Calculated properties

Q: What does rev-vdW-DF2 give for the reaction Rh(EtCp)(chd)* → Rh(cyclo[C(CHCH3)CHCHCHCH])(chd)* + H* on Rh(111) precovered with 7.6 O per nm² (1.57 nm² cell, chd: 1,3-cyclohexadiene) (remark: the layer has a lower arrangement that the search missed; the barrier may be too high, as the path starts above the reactants' lowest state; counts from the reactant's rearranged layer; the top may be too high, as its layer is in a higher form than the reactant's; the search may have missed a lower arrangement of the layer)?
A: The C-H bond length in the transition state (breaking bond) is 1.50 Å, the magnitude of the imaginary frequency at the transition state in the rigid-slab approximation is 874 cm^-1, the transition-state net Bader charge of the adsorbate is 0.42 e and the ZPE correction to E_a,fwd is -0.20 eV.

Task: estimate the rev-vdW-DF2 result for the reaction MoO2(acac)2* → MoO2(CH3C(O)CHC(CH2)O)(acac)* + H* on Mo(321) precovered with 16.2 B per nm² (1.67 nm² cell, acac: acetylacetonate).
Answer: C-H bond length in the transition state (breaking bond) 1.71 Å, magnitude of the imaginary frequency at the transition state in the rigid-slab approximation 261 cm^-1, transition-state net Bader charge of the adsorbate -1.59 e and ZPE correction to E_a,fwd -0.14 eV

Q: What does rev-vdW-DF2 give for the reaction cyclo[C(CH2CH2)CHCHCHCH]* → cyclo[C(CH2CH)CHCHCHCH]* + H* on Ir(100)?
A: The C-H bond length in the transition state (breaking bond) is 1.50 Å, the magnitude of the imaginary frequency at the transition state in the rigid-slab approximation is 698 cm^-1, the transition-state net Bader charge of the adsorbate is -0.29 e and the ZPE correction to E_a,fwd is -0.12 eV.

Task: estimate the rev-vdW-DF2 result for the reaction NiCp(NO)* → Ni(cyclo[CCHCHCHCH])(NO)* + H* on Al/Ni-terminated NiAl(110) precovered with 22.4 Ni per nm² (0.94 nm² cell) (remark: the surface itself rearranges; the layer rearranges into a higher form than its reference, and a lower one may exist).
Answer: C-H bond length in the transition state (breaking bond) 1.89 Å, magnitude of the imaginary frequency at the transition state in the rigid-slab approximation 492 cm^-1, transition-state net Bader charge of the adsorbate -0.59 e and ZPE correction to E_a,fwd -0.14 eV